Calculated properties

According to HSE06, Cd5ZnSTe5 in P3m1 has a calculated band gap of 1.2 eV.

At the SevenNet-l3i5 (machine-learned potential) level, orthorhombic Ba2SnWS6 in Pmn21 (remark: doubtful: it relaxed to a cell whose proportions differ from the given one's by over 8%) shows an E_f of -1.1 eV atom⁻¹.

According to r2SCAN, MoGe2 in P6222 (-1.5% biaxial strain in the (0001) plane) has an a-axis length of 4.734 Å, a lattice parameter c of 6.831 Å, a D_calc of 9.065 g/cc, an avg. NN distance rNN of 2.655 Å, a shortest Mo–neighbor distance in the first coordination shell of 2.656 Å and a longest center-to-vertex distance in the Mo coordination polyhedron of 2.736 Å. When unstrained MoGe2 (β, MoSi2 type, I4/mmm) is measured, the density is 8.91 g/cm³ (X-ray).

At the HSE06 level, CrRu2Ni9 in P4/mmm shows a mean atomic volume of 12 Å3/atom.

According to r2SCAN, monoclinic Zn4HgO5 in C2/m has an E_f of -1.2 eV atom⁻¹.

At the r2SCAN level, SiGe in I-4 shows a speed of sound (shear waves, polycrystal) of 4.022 km/s and a θD from the mean sound velocity of 476.6 K.

According to HSE06, monoclinic Cr2TiTe2Se2 in Cm has a magnetic moment per atom of 1.1 μ_B/atom.

At the HSE12s level, In5Ga3Se7S in P3m1 shows a calculated band gap of 1.4 eV.